{"compound": "Cu2Co", "space_group": "P-62m, No. 189", "method": "EAM (force field)", "elastic constant C44 [GPa]": 18.50, "Poisson's ratio (Hill average)": 0.367}
{"compound": "Rb2MnCl5Br", "space_group": "I4mm", "method": "MACE-MPA-0 (machine-learned potential)", "elastic constant C44 [GPa]": 7.75, "Poisson's ratio (Hill average)": 0.255, "longitudinal speed of sound in a polycrystal [km/s]": 2.705, "transverse speed of sound in a polycrystal [km/s]": 1.552, "elastic Debye temperature [K]": 166.0}
{"compound": "HgPb6Se7", "space_group": "I4/mmm, No. 139", "method": "GFN1-xTB (tight binding)", "elastic constant C44 [GPa]": 12.56, "Poisson's ratio (Hill average)": 0.304}
{"compound": "Ru4MoSc3", "space_group": "P4/mmm, No. 123", "method": "SevenNet-0 (machine-learned potential)", "elastic constant C44 [GPa]": 40.79, "Poisson's ratio (Hill average)": 0.391, "longitudinal speed of sound in a polycrystal [km/s]": 5.400, "transverse speed of sound in a polycrystal [km/s]": 2.283, "elastic Debye temperature [K]": 304.2}
{"compound": "YSi2NbO8", "space_group": "I-4m2, No. 119", "method": "PET-OMat-S (machine-learned potential)", "elastic constant C44 [GPa]": 85.36, "Poisson's ratio (Hill average)": 0.302, "longitudinal speed of sound in a polycrystal [km/s]": 8.341, "transverse speed of sound in a polycrystal [km/s]": 4.439, "elastic Debye temperature [K]": 656.1}
{"compound": "Hg2Mg4S3Se3", "space_group": "P3m1", "method": "SevenNet-0 (machine-learned potential)", "elastic constant C44 [GPa]": 13.73, "Poisson's ratio (Hill average)": 0.354, "longitudinal speed of sound in a polycrystal [km/s]": 3.926, "transverse speed of sound in a polycrystal [km/s]": 1.867, "elastic Debye temperature [K]": 210.1}
{"compound": "HfAg2Cl6", "space_group": "R-3, No. 148", "method": "PET-MAD-S 1.6 (machine-learned potential)", "elastic constant C44 [GPa]": 6.41, "Poisson's ratio (Hill average)": 0.319, "longitudinal speed of sound in a polycrystal [km/s]": 2.381, "transverse speed of sound in a polycrystal [km/s]": 1.227, "elastic Debye temperature [K]": 139.3}
{"compound": "TaSi3CGe3", "space_group": "R3m", "method": "MACE-MPA-0 (machine-learned potential)", "elastic constant C44 [GPa]": 19.93, "Poisson's ratio (Hill average)": 0.380, "longitudinal speed of sound in a polycrystal [km/s]": 5.063, "transverse speed of sound in a polycrystal [km/s]": 2.229, "elastic Debye temperature [K]": 280.8}
{"compound": "SnAuNi2", "space_group": "I4/mmm, No. 139", "method": "PET-OMat-S (machine-learned potential)", "elastic constant C44 [GPa]": 69.12, "Poisson's ratio (Hill average)": 0.388}
{"compound": "Ti4IrAg", "space_group": "P4/mmm", "method": "PET-OMat-S (machine-learned potential)", "elastic constant C44 [GPa]": 87.06, "Poisson's ratio (Hill average)": 0.294, "longitudinal speed of sound in a polycrystal [km/s]": 5.152, "transverse speed of sound in a polycrystal [km/s]": 2.783, "elastic Debye temperature [K]": 362.9}
{"compound": "HfZr2Ag", "space_group": "P4/mmm", "method": "PET-OMat-S (machine-learned potential)", "elastic constant C44 [GPa]": 67.58, "Poisson's ratio (Hill average)": 0.320, "longitudinal speed of sound in a polycrystal [km/s]": 4.142, "transverse speed of sound in a polycrystal [km/s]": 2.131, "elastic Debye temperature [K]": 255.3}
{"compound": "NbCo2Cu", "space_group": "Fm-3m", "method": "hybrid DFT (HSE06)", "remark": "doubtful: a missing or small moment may come from starting with too little spin, or none", "elastic constant C44 [GPa]": 138.1}
{"compound": "Be5SSe4", "space_group": "R3m, No. 160", "method": "SevenNet-l3i5+D3(BJ) (machine-learned potential)", "elastic constant C44 [GPa]": 37.22, "Poisson's ratio (Hill average)": 0.294, "longitudinal speed of sound in a polycrystal [km/s]": 5.955, "transverse speed of sound in a polycrystal [km/s]": 3.217, "elastic Debye temperature [K]": 422.8}
{"compound": "IrRbS2", "space_group": "R3m, No. 160", "method": "PET-OMAD-S (machine-learned potential)", "elastic constant C44 [GPa]": 31.96, "Poisson's ratio (Hill average)": 0.272, "longitudinal speed of sound in a polycrystal [km/s]": 4.323, "transverse speed of sound in a polycrystal [km/s]": 2.418, "elastic Debye temperature [K]": 291.8}
{"compound": "Ag2SbGaO4", "space_group": "P-3m1", "method": "MACE-MPA-0 (machine-learned potential)", "elastic constant C44 [GPa]": 15.98, "Poisson's ratio (Hill average)": 0.385, "longitudinal speed of sound in a polycrystal [km/s]": 4.503, "transverse speed of sound in a polycrystal [km/s]": 1.949, "elastic Debye temperature [K]": 267.1}
{"compound": "Al7P4As3", "space_group": "R3, No. 146", "method": "SevenNet-l3i5 (machine-learned potential)", "elastic constant C44 [GPa]": 32.27, "highest zone-centre vibration of the computed cell [cm⁻¹]": 408.4, "Poisson's ratio (Hill average)": 0.300, "Vickers hardness (empirical estimate) [GPa]": 5.580, "longitudinal speed of sound in a polycrystal [km/s]": 6.650, "transverse speed of sound in a polycrystal [km/s]": 3.557}